Calculated properties

compound	case	functional	remark	result
hydroxylated (-111) surface of monoclinic HfO2 with 2.3 terminal and 2.3 bridging OH groups per nm²	Hf atom (in C2H6HfN; bonded to N, and to 4 O of the surface) of the adsorbed product of the step O-H* + (O)2Hf(NMe2)2* → (O)3Hf(NMe2)* + HNMe2 (earlier: Hf(NMe2)4 binds at O-H and loses NMe2 as HNMe2, then the grafted group loses NMe2 as HNMe2 to another O-H), coverage 0.76 per nm²	r2SCAN ΔSCF on r2SCAN+rVV10 geometries	its lab check passed, but had no case like this; the product may have lower forms; less sure for a transition metal in a compound	XPS chemical shift of Hf 4f7/2 from the substrate component -1.10 eV; initial-state component of the Hf 4f7/2 binding energy shift with respect to the substrate line -1.32 eV; core-hole screening contribution to the Hf 4f7/2 BE shift relative to the substrate signal 0.22 eV
low-cristobalite SiO2 (101) facet carrying trimethylsilyloxy groups at 2.4/nm² and OH at 2.4/nm²	Hf atom (bonded to 4 F, and to O of the surface) of intact adsorbed HfF4, coverage 0.61 per nm²	HSE06 ΔSCF on r2SCAN+rVV10 geometries	not checked against measurements; one of several forms of this termination; less sure for a transition metal in a compound	Hf 4f7/2 chemical shift referenced to the hafnium atom bonded to 4 F in the free HfF4 molecule -2.18 eV